Calculated properties

Ag2Al8Cu3 in Cmmm, (110) surface plane, 13.7 Å thick; DFT (r2SCAN); average distance from each atom to its closest neighbor 2.490 angstrom; distance between the top and bottom atomic planes of the slab 11.89 angstrom; shortest nearest-neighbor distance 2.432 angstrom